Simulation summary

Task: estimate the rev-vdW-DF2 result for HCOO adsorbed on Rh(111) precovered with 1.9 (EtCp) per nm² (1.57 nm² cell).
Answer: d_min(O–Rh), adsorbate O to surface Rh 2.13 angstrom, O-C bond length of the adsorbed species 1.26 angstrom and C-H bond length of the adsorbed species 1.11 angstrom